DFT results

According to GGA-PBEsol, PtCoCu2Al6 [P3m1] has a formation energy of -0.5 eV per atom.
At the r²SCAN+D3(BJ) level, TaIr3 [R-3m] shows a formation energy of -0.7 eV per atom.